compound; symmetry; case; measured; method; remark; result
PbRbI₂Br; P4/mmm, #123; under an applied pressure of 1 GPa; -; PBE0@PBE; -; calculated band gap 2.5 eV
Sn₃C₂Ge; I4̄m2, #119; -; -; PET-MAD-S 1.6 (machine-learned potential); without LO-TO splitting; highest zone-center phonon 684 cm-1
Al₄As₃Sb; Cm, #8; -; -; DFT (LDA); -; formation energy -0.4 eV/atom
TaZrBaNaO₆; F4̄3m, #216; -; -; SevenNet-l3i5 (machine-learned potential); -; formation energy -2.9 eV/atom
CoIrCl6; -; sheet, +1.5% biaxial strain in its plane; -; DFT-PBE; -; "energy relative to the unstrained cell 2.988 meV/atom; mean in-plane stress, positive in tension 0.899 N/m"
ZnSiO₃ ilmenite; -; -; -; HSE03; -; calculated smallest direct gap 5.810 eV
fcc Al; -; -; bulk modulus = 70 GPa (typical value); PW91; -; bulk modulus 75 GPa
Ni2MnIn; Fm-3m; -1.6% biaxial strain in the (001) plane; unstrained Ni2MnIn (L21, Fm-3m): saturation moment per atom = 1.11 μB (spontaneous magnetisation at 4.2 or 5 K); PW91; -; magnetic moment 1.1 μB/atom
Co₁₇PrSm; R3m, #160; -; -; DFT-PBE; -; "lattice constant a 8.364 Å; lattice constant c 12.16 Å"
cubic BaTiO3; Pm-3m; -; "refractive index = 2.42 (cubic, mean index); BaTiO3 (P4mm): electronic permittivity = 5.8 (square of refractive index), size of the birefringence = 0.07 (single crystal)"; DFT (LDA); -; "mean electronic relative permittivity 6.807; long-wavelength refractive index (mean over directions) 2.609; birefringence (extraordinary less ordinary index) 0.000"
Se; P3₁21, #152; +1.5% equibiaxial strain in (0001), other strain components zero; unstrained Se (P3121): band gap = 1.8 eV (298 K); DFT-HSE06; -; calculated band gap 1.2 eV
Co₄GeSi₃; R3, #146; -0.75% isotropic strain within the (0001) plane; -; DFT-PBEsol; -; "energy relative to the unstrained cell 1.592 meV/atom; mean in-plane stress, positive in tension -3.209 GPa"